DFT results

[r²SCAN+rVV10] hexagonal wurtzite Zn0.67Mg0.33O(0001) slab between the Ti-terminated (111) surfaces of two TiC electrodes shorted together, 8 cation planes thick, ordered alloy with zigzag chains of the rarer cation, rock-salt TiC strained to fit the film, single domain, at the interface that the polarization points away from (remark: not checked against measurements; the electrode is strained by up to 6.1%; an interface reacted): areal density of O(film)–Ti(electrode) contacts = 11.0 per nm², d_min(O_film–Ti_electrode) = 1.97 angstrom, average O–Ti contact length (O in the film, Ti in the electrode) = 1.97 angstrom, areal density of Zn(film)–Ti(electrode) contacts = 22.0 per nm², d_min(Zn_film–Ti_electrode) = 3.23 angstrom, average Zn–Ti contact length (Zn in the film, Ti in the electrode) = 3.23 angstrom
[r²SCAN+rVV10] short-circuited capacitor of tetragonal P4mm KNbO3(001) with TiN(001) electrodes, 16 cation planes thick, ending in NbO2 below and KO above, rock-salt TiN strained to fit the film, started as one domain, polarized away from the top interface, at the interface that the polarization points away from (remark: not checked against measurements; the electrode is strained by up to 6.0%): areal density of O(film)–Ti(electrode) contacts = 6.3 per nm², d_min(O_film–Ti_electrode) = 1.75 angstrom, average O–Ti contact length (O in the film, Ti in the electrode) = 1.75 angstrom, areal density of K(film)–Ti(electrode) contacts = 31.7 per nm², d_min(K_film–Ti_electrode) = 3.04 angstrom, average K–Ti contact length (K in the film, Ti in the electrode) = 3.45 angstrom
[r²SCAN+rVV10] a shorted capacitor of polar (Pca21) ZrO2 (001) between Ti-ended TiN(111) electrodes, 8 cation planes thick, rock-salt TiN strained to fit the film, abrupt single-domain model, polarization counted from cubic fluorite, with 1/2 O added and 1/2 H added for each outermost cation at its top interface, polarized away from the top interface, at the interface that the polarization points toward (remark: not checked against measurements; the film reconstructed here): areal density of O(film)–Ti(electrode) contacts = 22.5 per nm², d_min(O_film–Ti_electrode) = 2.01 angstrom, average O–Ti contact length (O in the film, Ti in the electrode) = 2.16 angstrom, areal density of Zr(film)–Ti(electrode) contacts = 23.8 per nm², d_min(Zr_film–Ti_electrode) = 2.74 angstrom, average Zr–Ti contact length (Zr in the film, Ti in the electrode) = 3.24 angstrom